Computed values

[DFT-HSE06] URh2Ge2 (space group I4/mmm): formation energy = -1.00 eV atom⁻¹
[PET-MAD-S 1.6+D3(BJ) (machine-learned potential)] orthorhombic CFN (space group Pmmn, #59) (remark: doubtful: it relaxed to a cell whose proportions differ from the given one's by over 8%): V/N = 17.4 Å³/atom